Computed values

hydroxylated (101) face of α-cristobalite SiO₂ with 4.9 OH nm⁻² present as single silanols, band of the bend of OH bonded to Si (mixed with the Si-O stretch of OH bonded to Si; motion of the slab's own bonds; the lower in wavenumber of 2 such; one mode per cell) at the reacting site before the step Zn-O-H* + Hf(NMe2)4 → Zn-O-Hf(NMe2)3* + HNMe2 (earlier: ZnMe2 binds at O-H and loses Me as CH4, then H2O replaces the grafted group's Me with OH, releasing CH4), 1.6 nm² cell | DFT-PBEsol (remark: not checked against measurements; rough, from few k-points) | infrared intensity per cell, sum of the two in-plane polarizations 100 km/mol
Cl-terminated Ge(001)-(2×1) except at the reaction site, reaction GaCl3(g) → GaCl2* + Cl* (dissociative adsorption) at the two atoms of one dimer (bare Ge and bare Ge), 2.56 nm² cell | HSE06-D3(BJ)//r2SCAN+rVV10 (remark: r2SCAN+rVV10 missed its lab check on barriers; a higher saddle may lie on the way; a lower path may exist; the saddle covers only a later part of the step; the saddle covers only part of the step) | activation energy for the back reaction 0.11 eV
bare Mo(110) surface, surface Mo atom (bonded to 10 Mo, and to Ti and I of the adsorbate; level with the adsorbate-free surface's top heavy atom; one of 4 alike) beside reacted TiI4 (split into I3Ti (on Mo) and I (on Mo)), coverage 0.89 per nm² | r2SCAN ΔSCF on r2SCAN+rVV10 geometries (remark: its lab check passed, but had no case like this; other products may be lower) | Mo 3d5/2 core-level binding energy relative to EF (calibrated against one experimental peak) 227.56 eV | molybdenum 3d5/2 core-electron binding energy shift (ΔCEBE) from the same level in the substrate -0.34 eV | Mo 3d5/2 XPS shift due to initial-state effects, measured from the substrate's own peak -0.31 eV | final-state contribution to the Mo 3d5/2 core-level shift relative to the substrate peak -0.03 eV
bare MgO(100), N atom (bonded to 2 C and Hf, and to Mg of the surface; one of 3 alike) of intact adsorbed Hf(NEtMe)4, coverage 0.71 per nm² | r2SCAN+rVV10 | bond distance R(N–C) 1.46 angstrom | bond distance R(N–Hf) 2.14 angstrom | adsorbate–surface N–Mg bond length 2.46 angstrom | height above the topmost non-hydrogen atom of the adsorbate-free surface 2.6 angstrom
hexagonal zirconium boride (space group No. 191), AlB2-type structure, in tension along [10-10], other stresses relaxed | DFT (r2SCAN) | σ_true (tension, ε = 12.5%) 30.2 GPa
cubic boron monoarsenide, Ge-for-B substitution (Ge_B), net spin 0 μB at charge +1 and 1 μB at charge 0 | hybrid DFT (HSE06) | total mass-weighted distortion ΔQ (+1/0) 0.37 amu^½ Å | maximum atomic displacement between charge states +1 and 0 0.02 angstrom
m-hafnium(IV) oxide, Mg-for-Hf substitution neighboring a vacant O site (Mg_Hf–Va_O), on the O site with 3 Hf neighbours at a mean 2.08 Å, net spin 1 μB at charge +1 and 0 μB at charge 0 | DFT (r2SCAN) (remark: one charge is never the lowest (negative U); such values missed their lab check) | effective vibrational quantum ħΩ at charge +1 along the generalized coordinate Q between charge states +1 and 0 24 meV | Franck–Condon relaxation energy in charge state 0 after a vertical transition from charge state +1 1.24 eV | Huang–Rhys factor in charge state 0, starting from the geometry of charge state +1 33 | effective vibrational quantum ħΩ at charge 0 along the generalized coordinate Q between charge states +1 and 0 32 meV | emission FWHM at 0 K for electron capture in charge state +1 0.58 eV
a-In-Ge-O (In:Ge = 5:1) containing an H_i defect, 155-atom sample no. 1 | DD-PBE0 (remark: a learned potential made the glass; not checked against measurements) | Ec − E(+1/-1) between the ground-state sites of the two charge states (q = -1: hydride only) -0.84 eV | Ec − E(+1/-1), lowest-energy site for each charge state -0.42 eV
non-crystalline Ga₂O₃, H atom (neighbours Ga at 1.62 Å (which has 3 O), Ga at 1.92 Å (4 O); nearest O at 2.38 and 2.64 Å) at an O vacancy holding one H (charge +1; as H on metal; the missing O was bonded to 3 Ga; nearest metals Ga at 1.9 Å, Ga at 2.0 Å, Ga at 2.4 Å, Ga at 2.8 Å and Ga at 3.6 Å) | LAK on r2SCAN geometries (remark: such values missed their lab check, which had only other elements; a learned potential made the glass) | ²H C_Q 0.074 MHz | quadrupolar asymmetry 0.24
cubic carbon (space group No. 227), C-site Sn impurity at the 90-degree Shockley partial dislocation, Burgers vector 1/6⟨112⟩, line along ⟨110⟩, glide plane (111), core structure: glide set, with the double-period reconstruction, one defect per 10.1 Å of line | HSE06 on r2SCAN geometries (remark: the same calculation in r2SCAN missed its lab check in Si; the core shifts or is rebuilt, so it depends on the defects' spacing) | defect–dislocation binding energy at EF = EV + 0.01 eV, positive for attraction 5.15 eV | defect–dislocation binding energy at EF = EV + 4.81 eV, positive for attraction 6.37 eV
m-zirconium(IV) oxide, F-for-O substitution neighboring a Sr-for-Zr substitution (F_O–Sr_Zr), charge 0, spin 1/2, on the O site with 3 Zr at a mean 2.09 Å, about C1 symmetry | PBEsol on HSE06 geometries (remark: this charge is never the stable one) | summed spin population Σρ(F) 0.00 electrons | summed spin population Σρ(O) 1.00 electrons | summed spin population Σρ(Sr) 0.02 electrons | summed spin population Σρ(Zr) -0.02 electrons
(CH3)3CNH2 adsorbed on Rh(111) precovered with 3.0 CH2CHCH2 per nm², 1.01 nm² cell | rev-vdW-DF2 (remark: this method missed its lab check on clean surfaces; the layer rearranges into a higher form than its reference, and a lower one may exist) | adsorption energy E_ads (negative = bound) -0.70 eV | weakening of adsorption relative to the clean surface (positive if weaker) 0.74 eV
(100) cubic hafnium(IV) carbide surface (space group No. 225), 16.2 Å slab, relaxed in the 1×1 cell, cut between atomic planes 2.32 Å apart, with Hf and C outermost on both sides | DFT (r2SCAN) | work function Φ 4.19 eV [expt.: work function = 3.26 eV (single crystal, (100) face, emitter tip, from Fowler-Nordheim slope and energy distribution, field emission)]
hafnium zirconate (space group No. 7), Al-for-Hf substitution neighboring a W-for-Hf substitution (Al_Hf–W_Hf), polar orthorhombic phase, Hf and Zr in alternate (001) planes, charge -1, spin 1, about C1 symmetry, nucleus: Hf with 7 O at 2.05 to 2.26 Å, 3.54 Å from the atom with the most spin | DD-PBE0 on HSE06 geometries | N↑ − N↓ in the atom's Voronoi cell 0.003 electrons
interstitial nitrogen just below the Al/Rh-terminated (110) surface of RhAl, 1.3 N atoms/nm², most stable site 2.15 to 4.3 Å deep | rev-vdW-DF2 (remark: this method missed its lab check on pure metals) | absorption energy of N relative to NH₃(g) − 3/2 H₂(g) (negative = exothermic) 3.36 eV | energy difference ΔE with respect to N at the surface adsorption site 2.29 eV
the gas-phase reaction Rh2Cl2(PF3)4 → Rh2Cl2(PF3)3 + PF3 | a collision-limit estimate on ωB97M(2)//PBE0-D3(BJ) with Lindemann falloff (remark: not checked against measurements) | log₁₀ kub (s⁻¹), upper bound at T = 300 °C and p(N₂) = 100 Pa -1.3
gaseous BH(NEtMe), name: (ethylmethylamido)hydridoboron | binary-encounter-Bethe (BEB) theory on Hartree-Fock orbitals with an ωB97M-V threshold (remark: this method missed its lab check) | maximum total ionisation cross section by electron impact 12.4 Å²
hexagonal Ta₅N₆ (space group No. 193), O in an interstitial position (Oᵢ), under 1 bar each of H2O and H2, if no compound forms | PBEsol on rescaled r2SCAN geometries (remark: not checked against measurements; the real crystal is probably full of vacancies, unlike this ideal one) | log10 of the oxygen solubility (atoms per host atom) at 100 °C -48.2 | log10 of the oxygen solubility (atoms per host atom) at 400 °C -27.9 | log10 of the oxygen solubility (atoms per host atom) at 800 °C -18.3
substitutional zinc on an titanium site in a-TiB₂, mean over sites | DFT (r2SCAN) (remark: a learned potential made the glass) | QB(Zn) 0.44 e | Bader volume of Zn 11.7 Å³ | magnetic moment of the zinc atom, m(Zn) 0 Bohr magnetons | nearest-neighbor distance of Zn 2.22 angstrom
monoclinic GaAl₇N₈ (space group No. 8), Mn in an interstitial position (Mnᵢ), an ordered alloy | DD-RSH-CAM (remark: a lower state may be missing; less sure for a partly filled d or f shell; a charge may not be stable; this method missed its lab check) | E(4+/3+) - E_VBM 0.18 eV | E_CBM - E(4+/3+) 5.80 eV | E(0/-) - E_VBM 5.46 eV | E_CBM - E(0/-) 0.53 eV | E(-/2-) - E_VBM 5.55 eV | E_CBM - E(-/2-) 0.44 eV
F out-diffusion at the Ni/Si-terminated NiSi(111) surface, axes b < a < c, the most weakly bound atom of an adsorbed layer of 5.2 F atoms/nm² (4 per cell), with the others left on the surface, from its most stable site up to 2.15 Å deep to that on the surface | RPBE on rescaled rev-vdW-DF2 geometries (remark: not checked against measurements; metastable, as a structure with another adatom moved lies lower; a whole plane shifted sideways, so it may depend on the slab's size; the saddle leads to a state with another adatom moved) | overall activation barrier Ea (not ZPE-corrected) 0.20 eV
gaseous ZnCpEt, name: (cyclopentadienyl)(ethyl)zinc | binary-encounter-Bethe (BEB) theory on G0W0 levels//ωB97X-D3(BJ) (remark: not checked against measurements) | Maxwellian electron-impact ionization rate coefficient at Te = 2 eV 7.7e-16 m³/s | Maxwellian electron-impact ionization rate coefficient at Te = 3 eV 5.3e-15 m³/s | Maxwellian electron-impact ionization rate coefficient at Te = 5 eV 3e-14 m³/s | Maxwellian electron-impact ionization rate coefficient at Te = 10 eV 1.5e-13 m³/s
amorphous In2O3, O atom (bonded to 3 In at 2.05 to 2.08 Å), defect-free, quenched sample 7 | DFT (r2SCAN) (remark: such values missed their lab check; a learned potential made the glass) | electric quadrupole coupling constant C_Q of the O-17 nucleus 5.84 MHz | quadrupolar asymmetry 0.08
Pt2Si (space group I4/mmm), free-standing 0.45 nm diameter [100] nanowire, 4 atoms per repeat, as Pt2Si2 | RPBE on rescaled r2SCAN geometries | smearing-broadened DOS(EF) for an in-gap Fermi level 0.105 states/(eV atom)